First-principles data

WC run on BaPdAgGa in R3m finished: electronic density of states near the Fermi level (within about 0.2 eV) = 0.571 states/eV per atom, Fermi velocity averaged over the Fermi surface = 5.259 10⁵ m/s
rSCAN run on PtAl₆Si₂ in P-62m, #189 finished: electronic density of states near the Fermi level (within about 0.2 eV) = 0.253 states/eV per atom
DFT (LDA) run on iron thiochromite (FeCr₂S₄) in C2/m, #12 finished: electronic density of states near the Fermi level (within about 0.2 eV) = 0.628 states/eV per atom
DFT-PBEsol run on Ba₂Rh in P6₃mc, #186 finished: electronic density of states near the Fermi level (within about 0.2 eV) = 0.668 states/eV per atom, Voigt–Reuss–Hill shear modulus = 5.95 GPa, VRH Young's modulus = 15.42 GPa, stiffness matrix element C11 = 30.55 GPa, stiffness matrix element C12 = 13.22 GPa, stiffness matrix element C13 = 6.79 GPa